Computed values

Calculations on an O atom (bonded to 1 In, 1 Ga and 2 Zn; 2.88 Å from the defect) at an O vacancy holding two H (charge +2; as one H on metal and a hydroxyl; the missing O was bonded to 2 In, 1 Ga and 1 Zn; nearest metals Ga at 1.9 Å, Zn at 2.1 Å, In at 2.3 Å, In at 2.5 Å and Zn at 3.3 Å) in amorphous InGaZnO4 generated with a cooling rate of 3 K/ps with r2SCAN meta-GGA (remark: such values missed their lab check; a learned potential made the glass) yield a ¹⁷O quadrupolar coupling constant C_Q of 1.84 MHz and an asymmetry parameter of the nuclear quadrupole interaction of 0.29.